Computed values

crystal & case & theory & remark & result \\
\hline
reaction Ir(C2H4)2(Cp)* → Ir(C2H4)(Cp)* + C2H4* on Ir(211) precovered with 7.7 NH per nm² & periodic surface cell of 1.82 square nanometres & r2SCAN+rVV10//rev-vdW-DF2 & the same calculation in rev-vdW-DF2 missed its lab check on clean surfaces' barriers; the barrier may be too high, as the path starts above the reactants' lowest state; DFT didn't follow the whole path & ETS relative to the gas-phase reactant -1.04 eV \\
elementary step CH₃OH* → CH₂OH* + H* on CH₃-covered Ru(0001) with 5.9 preadsorbed CH₃ per nm² & periodic surface cell of 1.02 square nanometres & r2SCAN+rVV10//rev-vdW-DF2 & the same calculation in rev-vdW-DF2 missed its lab check on clean surfaces' barriers; any barrier to entering the layer is left out & ETS relative to the gas-phase reactant 0.12 eV \\
elementary step SiH₃N(CH₃)₂* → SiH₂N(CH₃)₂* + H* on δ-phase Ni₂Si(100) in the b < a < c axis setting (Ni termination) with Cl pre-adsorbed at 5.7 per nm² & periodic surface cell of 1.05 square nanometres & RPBE//rev-vdW-DF2 & the layer rearranges into a higher form than its reference, and a lower one may exist; the top lies below the separated reactants or products & ETS relative to the gas-phase reactant -0.56 eV; change in transition-state energy from the clean surface, with both energies relative to the gas 0.52 eV \\
reaction Cu(dmap)2* → Cu(dmap)* + dmap* on Al-terminated θ-CuAl2(001) precovered with 2.7 C2H5 per nm² & 1.83 nm² cell, dmap: 1-dimethylamino-2-propoxide & RPBE//rev-vdW-DF2 & the saddle has no imaginary mode on a rigid slab; the surface itself rearranges & ETS relative to the gas-phase reactant -1.55 eV \\
reaction Rh(CH2CHCHCH2)(Cp)* → Rh(Cp)* + CH2CHCHCH2* on Rh(111) precovered with 5.7 NH per nm² & periodic surface cell of 1.57 square nanometres & r2SCAN+rVV10//rev-vdW-DF2 & the same calculation in rev-vdW-DF2 missed its lab check on clean surfaces' barriers; the barrier may be too high, as the path starts above the reactants' lowest state; the saddle has no imaginary mode on a rigid slab; DFT didn't follow the whole path; the slab's lower magnetic state isn't used & ETS relative to the gas-phase reactant -0.47 eV \\
the reaction SiH4* → SiH3* + H* on Si-terminated tetragonal MoSi2(112) precovered with 9.7 F per nm² & 1.24 nm² cell & rev-vdW-DF2 & this method missed its lab check on clean surfaces' barriers; the barrier may be too high, as the path starts above the reactants' lowest state; the surface itself rearranges; the layer rearranges into a higher form than its reference, and a lower one may exist; may include a further rebuilding of the surface & ETS relative to the gas-phase reactant 0.77 eV; change in transition-state energy from the clean surface, with both energies relative to the gas 0.54 eV \\
loss of one Cl from adsorbed Mo((CH₃)₃CN)2Cl₂ to give adsorbed Mo((CH₃)₃CN)2Cl and an adsorbed Cl atom on Mo(110) carrying 11.4 O per nm² & periodic surface cell of 1.75 square nanometres & rev-vdW-DF2 & this method missed its lab check on clean surfaces' barriers; the layer has a lower arrangement that the search missed; the barrier may be too high, as the path starts above the reactants' lowest state; the layer rearranges into a higher form than its reference, and a lower one may exist & ETS relative to the gas-phase reactant -1.17 eV \\
the reaction Si2Cl6* → 2 SiCl3* on Si-terminated Mo3Si(110) precovered with 3.0 CO per nm² & 1.35 nm² cell & optB88-vdW//rev-vdW-DF2 & the same calculation in rev-vdW-DF2 missed its lab check on clean surfaces' barriers; any barrier to entering the layer is left out; DFT didn't follow the whole path & ETS relative to the gas-phase reactant -0.27 eV \\
RuH₂(PF₃)₄* → RuH₂(PF₃)₃* + PF₃* on RuAl(100) with Al termination and a CH₃CH(CH₂)CH₃ precoverage of 1.9 per nm² & periodic surface cell of 1.61 square nanometres & optB88-vdW//rev-vdW-DF2 & the same calculation in rev-vdW-DF2 missed its lab check on clean surfaces' barriers; any barrier to entering the layer is left out; further bonds break past the saddle & ETS relative to the gas-phase reactant -0.70 eV \\
reaction Ti(N(CH3)2)2Cl2* → Ti(N(CH3)2)2Cl* + Cl* on Al-terminated Al3Ti(110) precovered with 8.6 C per nm² & periodic surface cell of 1.4 square nanometres & RPBE//rev-vdW-DF2 & the layer has a lower arrangement that the search missed; the barrier may be too high, as the path starts above the reactants' lowest state; the surface itself rearranges; counts from the reactant's rearranged layer; may include a further rebuilding of the surface; the barrier may be too low, as DFT didn't follow the whole path & ETS relative to the gas-phase reactant -1.24 eV; change in transition-state energy from the clean surface, with both energies relative to the gas -1.47 eV \\
elementary step SiH₂I₂* → SiHI₂* + H* on the Si termination of tetragonal WSi₂(112) at 6.4 nm⁻² Br precoverage & periodic surface cell of 1.24 square nanometres & optB88-vdW//rev-vdW-DF2 & the same calculation in rev-vdW-DF2 missed its lab check on clean surfaces' barriers; the layer has a lower arrangement that the search missed; the surface itself rearranges; the layer rearranges into a higher form than its reference, and a lower one may exist & ETS relative to the gas-phase reactant 1.23 eV \\
the reaction NiCl2* → NiCl* + Cl* on Al/Ni-terminated NiAl(110) precovered with 7.5 CH3 per nm² & 0.94 nm² cell & RPBE//rev-vdW-DF2 & the layer has a lower arrangement that the search missed; the saddle has no imaginary mode on a rigid slab; the layer rearranges into a higher form than its reference, and a lower one may exist; the barrier may be too low, as DFT didn't follow the whole path & ETS relative to the gas-phase reactant -0.19 eV; change in transition-state energy from the clean surface, with both energies relative to the gas 1.44 eV \\
elementary step CO* → C* + O* on a CoAl(110) slab exposing both Al and Co and precovered with 6.6 CO/nm² & periodic surface cell of 0.91 square nanometres & optB88-vdW//rev-vdW-DF2 & the same calculation in rev-vdW-DF2 missed its lab check on clean surfaces' barriers; the layer rearranges into a higher form than its reference, and a lower one may exist; any barrier to entering the layer is left out & ETS relative to the gas-phase reactant 0.12 eV \\
the reaction SiCl4* → SiCl3* + Cl* on Si-terminated NbSi2(10-12) precovered with 6.5 Br per nm² & 1.53 nm² cell & RPBE//rev-vdW-DF2 & the surface itself rearranges; the layer rearranges into a higher form than its reference, and a lower one may exist; DFT didn't follow the whole path & ETS relative to the gas-phase reactant 3.97 eV; change in transition-state energy from the clean surface, with both energies relative to the gas 2.99 eV \\
reaction SiH3N(CH3)2* → N(CH3)2* + SiH3* on Si-terminated PtSi(011) (axes b < a < c) precovered with 3.8 CH3 per nm² & periodic surface cell of 1.58 square nanometres & optB88-vdW//rev-vdW-DF2 & the same calculation in rev-vdW-DF2 missed its lab check on clean surfaces' barriers; any barrier to entering the layer is left out & ETS relative to the gas-phase reactant -0.69 eV \\
dissociation of adsorbed SiH₂Cl₂ into adsorbed SiH₂Cl and Cl on CH₂CHCH₂-precovered Co/Si-terminated CoSi(100) (3.4 CH₂CHCH₂/nm²) & periodic surface cell of 1.17 square nanometres & RPBE//rev-vdW-DF2 & the saddle has no imaginary mode on a rigid slab; the layer rearranges into a higher form than its reference, and a lower one may exist & ETS relative to the gas-phase reactant 1.06 eV; change in transition-state energy from the clean surface, with both energies relative to the gas 1.40 eV \\
dissociation of adsorbed SiH₂I₂ into SiHI₂* and H* on the Ru/Si-terminated (110) surface of CsCl-type RuSi at an O precoverage of 12.3 nm⁻² & periodic surface cell of 0.97 square nanometres & rev-vdW-DF2 & this method missed its lab check on clean surfaces' barriers; the layer has a lower arrangement that the search missed; the surface itself rearranges; counts from the reactant's rearranged layer; the search may have missed a lower arrangement of the layer; may include a further rebuilding of the surface & ETS relative to the gas-phase reactant 0.34 eV \\
SiH₂I₂* → SiH₂I* + I* step on Si-terminated NiSi₂(111) at a PF₃ precoverage of 1.7 nm⁻² & periodic surface cell of 1.15 square nanometres & RPBE//rev-vdW-DF2 & any barrier to entering the layer is left out; only an estimate, as no saddle converged & ETS relative to the gas-phase reactant 0.59 eV \\
the reaction AlH(CH3)2* → AlH(CH3)* + CH3* on Al-terminated Al3Ta(110) precovered with 3.6 N(CH3)2 per nm² & 1.4 nm² cell & r2SCAN+rVV10//rev-vdW-DF2 & the same calculation in rev-vdW-DF2 missed its lab check on clean surfaces' barriers; the layer rearranges into a higher form than its reference, and a lower one may exist; any barrier to entering the layer is left out; only an estimate, as no saddle converged & ETS relative to the gas-phase reactant -1.09 eV \\
reaction Al(CH3)2Cl* → Al(CH3)Cl* + CH3* on Al-terminated γ-TiAl(110) precovered with 17.5 Al per nm² & periodic surface cell of 1.37 square nanometres & optB88-vdW//rev-vdW-DF2 & the same calculation in rev-vdW-DF2 missed its lab check on clean surfaces' barriers; the barrier may be too high, as the path starts above the reactants' lowest state & ETS relative to the gas-phase reactant -0.59 eV; change in transition-state energy from the clean surface, with both energies relative to the gas 0.61 eV \\
the reaction Co(CH2CHCH2)(CO)3* → Co(CO)3* + CH2CHCH2* on Si-terminated CoSi2(111) precovered with 2.7 N(CH3)2 per nm² & 1.49 nm² cell & RPBE//rev-vdW-DF2 & the path may rise further; a lower path may have been missed; only an estimate, as no saddle converged & ETS relative to the gas-phase reactant 1.94 eV \\
the reaction CH3Br* → CH3* + Br* on Si-terminated Mo5Si3(110) & - & RPBE//rev-vdW-DF2 & - & ETS relative to the gas-phase reactant 0.42 eV \\
the reaction N2O* → NO* + N* on Pt(111) & - & RPBE//rev-vdW-DF2 & an earlier saddle may be higher & ETS relative to the gas-phase reactant 0.90 eV \\